Calculated properties

formula & space group & functional & result \\
\hline
rhombohedral sodium gadolinium sulfide (NaGdS2) & R-3m & DFT (r2SCAN) & shear elastic modulus 32 GPa; Young's modulus 78 GPa \\
tetragonal PaTh3O8 & I4/mmm & DFT (r2SCAN) & heat of formation -4.1 eV/atom \\
orthorhombic AuPtGd & Pnma & DFT (r2SCAN) & density 14.45 g/cc; E_hull (compound itself excluded from the hull) 105 meV/atom; atomisation energy per atom 5.28 eV/atom; D(EF) 0.38 per eV per atom \\
triclinic MgPuO2(OH)4·2H2O & P-1 & hybrid DFT (HSE06) & max. atomic moment 1.67 μB; magnetization 0.15 T; energy change from FM to the most stable non-FM ordering 0.0 meV per magnetic atom \\